rock-salt MgS (Fm-3m) was studied in GW (G₀W₀@r2SCAN), where its theoretical band gap equals 4.9 eV.
Within r2SCAN meta-GGA, Mg2Cu3Si (P63/mmc) is found to have a shear modulus of 73 GPa and a Young's modulus of 180 GPa.
Mo12ScKS26 (P-6) was studied in r2SCAN meta-GGA, where its density equals 3.56 g/cm³, its energy above competing phases equals 63 meV/atom and its cohesive energy equals 4.75 eV/atom.
Ta3Ni4Si2 (Cmcm) was studied in r2SCAN meta-GGA, where its mean energy of a set of vacancies equals 2.25 eV.
Within r2SCAN meta-GGA, Ta2Ti2Cu3NaO12 (Pn-3) (remark: the magnetic order is undecided) is found to have a largest atomic moment of 0.50 μB, a magnetisation of 0.11 T, a size of the spin polarisation at Fermi level of 100 % and a lead of parallel spins over the best other order of 2 meV per magnetic atom.
Within r2SCAN meta-GGA, Pd3Te2 (R32) is found to have a density of 8.86 g/cm³, an energy above competing phases of -65 meV/atom, a cohesive energy of 3.77 eV/atom and a states at Fermi level of 0.34 per eV per atom. As measured, Pd3Te2 (Rh3Te2 type, Cmcm) has a density of 9.87 g/cm³ (X-ray density, X-ray diffraction).
the (0001) hexagonal Laves phase Be2Fe surface was studied in r2SCAN meta-GGA, where its adsorption energy of whole N2 in r2SCAN equals -0.78 eV.
The (110) surface of Ca3CdS4 (Pm-3m) was studied in r2SCAN+rVV10, where its surface energy equals 0.8 J/m².